Computed values

formula; space group; case; functional; remark; E_surf [J/m^2]
Cr2NiIr3; P-62m; (11-20) face; DFT-r2SCAN; -; 2.53
clinopyroxene CaNiGe2O6; -; (110) face; DFT-r2SCAN; -; 0.91
chalcopyrite BeCN2; I-42d; (102) face; DFT-r2SCAN; -; 2.03
KSbTeSe; P2_1/c; (010) face; r2SCAN+rVV10; -; 0.24
Zr2Nb3Fe7; P-3m1; (01-11) surface; DFT-PBEsol; -; 2.79
Te2SeO9; P-3c1; (11-22) surface; r2SCAN+rVV10; -; 1.29
CrTa2O7; I-4m2; (105) face; DFT-r2SCAN; -; 1.11
Co7Ni; Fm-3m; (331) face; DFT-r2SCAN; -; 2.63
MnPd4H; Cmmm; (010) face; DFT-r2SCAN; -; 1.16
Rb3TlI4; R-3m; (01-15) face; r2SCAN+rVV10; -; 0.18
Hf2Ni9Ge; P4/mmm; (100) surface, no spin; DFT-PBEsol; -; 2.55
LiBa3RuIrO9; P6_3mc; (21-30) face; DFT-r2SCAN; -; 0.78
ZrReN2; Pnma; (103) face; DFT-PBEsol; perhaps lowered by a distortion; 1.63
TiRh4Al3; P4/mmm; (113) face; DFT-r2SCAN; -; 2.11
LiO2; R-3m; (0001) face; DFT-r2SCAN; -; 0.53
BaAgAs; P-6m2; (10-11) surface; DFT-r2SCAN; -; 0.75